Computed values

[LAK on r2SCAN geometries] amorphous InGaZnO4, O atom (bonded to 2 In, 1 Ga and 1 Zn; 2.45 Å from the defect) at an O vacancy holding one H (charge -1; as H on metal; the missing O was bonded to 3 In; nearest metals In at 1.9 Å, In at 2.0 Å, In at 2.2 Å, Zn at 3.0 Å and In at 3.1 Å) (remark: such values missed their lab check; a learned potential made the glass; it may ionize in a larger cell; metals trap two of the electrons, and in HSE06 such forms are almost never as stable as charge +1): electric quadrupole coupling constant C_Q of the O-17 nucleus = 1.51 MHz
[r2SCAN with semicore states] amorphous In-Ga-Zn oxide (In:Ga:Zn = 1:3:2), O atom (bonded to 3 Ga at 1.86 to 1.89 Å) (the higher in coupling of 2 such), defect-free, quenched sample 4 (remark: such values missed their lab check; a learned potential made the glass): electric quadrupole coupling constant C_Q of the O-17 nucleus = 6.24 MHz
[r²SCAN] amorphous InGaZnO_x (In/Ga/Zn molar ratio 1/1/4), O atom (bonded to 4 Zn; 2.53 Å from the defect) at an O vacancy holding one H (charge -1; as H on metal; the missing O was bonded to 4 Zn; nearest metals Zn at 1.5 Å, Zn at 1.7 Å, In at 2.1 Å, Zn at 2.7 Å and Zn at 3.3 Å) (remark: such values missed their lab check; a learned potential made the glass; it may ionize in a larger cell; metals trap two of the electrons, and in HSE06 such forms are almost never as stable as charge +1): electric quadrupole coupling constant C_Q of the O-17 nucleus = -1.24 MHz, electric field gradient asymmetry parameter = 0.54
[r²SCAN] amorphous InGaZnO_x (In/Ga/Zn molar ratio 2/1/1), O atom (bonded to 3 In; 3.49 Å from the defect) at an O vacancy (charge 0; the missing O was bonded to 2 In and 2 Zn; nearest metals Zn at 1.6 Å, In at 1.9 Å, In at 2.2 Å, Zn at 2.4 Å and In at 3.5 Å) (remark: such values missed their lab check; a learned potential made the glass): electric quadrupole coupling constant C_Q of the O-17 nucleus = 4.26 MHz, electric field gradient asymmetry parameter = 0.27
[r2SCAN with semicore states] amorphous InGaZnO_x (In/Ga/Zn molar ratio 1/2/1), O atom (bonded to 3 Ga at 1.87 to 2.00 Å), non-defective cell, melt-quench realization 3 (remark: such values missed their lab check; a learned potential made the glass): electric quadrupole coupling constant C_Q of the O-17 nucleus = 5.82 MHz
[LAK on r2SCAN geometries] amorphous In-Zn oxide (In:Zn = 1:2), O atom (bonded to 2 In and 2 Zn; 3.07 Å from the defect) at an O vacancy holding one H (charge -1; as H on metal; the missing O was bonded to 2 In and 2 Zn; nearest metals Zn at 1.9 Å, Zn at 2.0 Å, In at 2.2 Å, In at 2.4 Å and Zn at 3.3 Å) (remark: such values missed their lab check; a learned potential made the glass; it may ionize in a larger cell; metals trap two of the electrons, and in HSE06 such forms are almost never as stable as charge +1): electric quadrupole coupling constant C_Q of the O-17 nucleus = 1.73 MHz
[HSE06 on r2SCAN geometries] amorphous Ga-Zn-O with Ga:Zn = 5:1, O atom (bonded to 3 Ga and 1 Zn; 3.27 Å from the defect) at interstitial H (charge -1; as H on metal; nearest metals Ga at 1.6 Å, Ga at 2.4 Å, Ga at 2.9 Å, Ga at 3.0 Å and Zn at 3.1 Å) (remark: such values missed their lab check; a learned potential made the glass; usually not the lowest form at this charge): electric quadrupole coupling constant C_Q of the O-17 nucleus = 1.56 MHz
[HSE06 on r2SCAN geometries] amorphous InGaZnO_x (In/Ga/Zn molar ratio 2/2/1), O atom (bonded to 1 In, 1 Ga and 2 Zn; 2.63 Å from the defect) at interstitial H (charge -1; as H on metal; nearest metals In at 1.9 Å, In at 2.0 Å, In at 2.2 Å, Zn at 2.9 Å and Ga at 3.2 Å) (remark: such values missed their lab check; a learned potential made the glass; usually not the lowest form at this charge): electric quadrupole coupling constant C_Q of the O-17 nucleus = -3.05 MHz
[r²SCAN] amorphous In-Ga-O with In:Ga = 2:1, O atom (bonded to 1 In and 2 Ga; 2.44 Å from the defect) at an O vacancy holding one H (charge +1; as H on metal; the missing O was bonded to 3 In and 1 Ga; nearest metals In at 2.1 Å, Ga at 2.1 Å, In at 2.4 Å, In at 2.6 Å and In at 3.3 Å) (remark: such values missed their lab check; a learned potential made the glass): electric quadrupole coupling constant C_Q of the O-17 nucleus = 5.08 MHz, electric field gradient asymmetry parameter = 0.34
[r²SCAN] amorphous InGaZnO_x (In/Ga/Zn molar ratio 5/1/6), O atom (bonded to 2 In and 2 Zn; 2.60 Å from the defect) at interstitial H (charge +1; as a hydroxyl; nearest metals Zn at 2.5 Å, In at 2.6 Å, In at 2.7 Å, In at 3.1 Å and Ga at 3.2 Å) (remark: such values missed their lab check; a learned potential made the glass): electric quadrupole coupling constant C_Q of the O-17 nucleus = 4.25 MHz, electric field gradient asymmetry parameter = 0.71
[LAK on r2SCAN geometries] amorphous Ga2O3, O atom (bonded to 3 Ga; 2.70 Å from the defect) at an O vacancy holding one H (charge +1; as H on metal; the missing O was bonded to 3 Ga; nearest metals Ga at 1.7 Å, Ga at 1.9 Å, Ga at 2.1 Å, Ga at 3.3 Å and Ga at 3.4 Å) (remark: such values missed their lab check; a learned potential made the glass): electric quadrupole coupling constant C_Q of the O-17 nucleus = 6.24 MHz
[r2SCAN with semicore states] amorphous InGaZnO_x (In/Ga/Zn molar ratio 10/1/1), O atom (bonded to 4 In at 2.10 to 2.58 Å), non-defective cell, melt-quench realization 2 (remark: such values missed their lab check; a learned potential made the glass): electric quadrupole coupling constant C_Q of the O-17 nucleus = -2.98 MHz